Computed values

formula & symmetry & system & theory & remark & volume [Å³ per atom] \\
\hline
FeCo4Pt6Mn & Pmm2 & - & hybrid DFT (HSE06) & doubtful: it relaxed to a cell whose proportions differ from the given one's by over 8% & 14.4 \\
Ir2Rh3Ag & P3m1 & +0.75% uniaxial strain along [0001] & SCAN+rVV10 & doubtful: the cell isn't fully relaxed & 14.1 \\
MgPbSnTe3 & P3m1 & - & DFT (LDA) & - & 29.2 \\
FeSeO & P21/c & at 10 GPa & PET-OMat-S (machine-learned potential) & - & 14.2 \\
Ga7N3As3Sb & Imm2 & uniaxially strained by -1% along [100] & DFT (PBEsol) & - & 17.8 \\
CdPb4S5 & I4/mmm & uniaxially strained by -1% along [100] & DFT (PBEsol) & - & 24.6 \\
Sn2Re2Se5Te3 & P3m1 & - & r2SCAN+rVV10 & - & 25.2 \\
TaTi3Al8 & Cm & - & PET-OMat-S (machine-learned potential) & - & 16.0 \\